Computed values

According to r2SCAN+rVV10, a surface Si atom (bonded to 4 O; 2.8 Å below the surface's top heavy atom; one of 7 alike) of α-quartz SiO2(0001) with 9.7 geminal silanols per nm² has a shortest bond length Si-O of 1.61 Å and a longest bond length Si-O of 1.62 Å.